Calculated properties

Ge3C (Imm2) was studied in mBEEF, where its calculated VBM–CBM gap equals 0.00 eV.